Calculated properties

* SnSi₂Ge₃ (space group P3m1), aluminum dopant on a tin site (Al(Sn)), 1/4 substitution: PBE substitution energy -0.28 eV
* CuAgGa₂Se₄ (space group I4̄), lead dopant on a copper site (Pb(Cu)), 1/4 substitution: PBEsol substitution energy 1.35 eV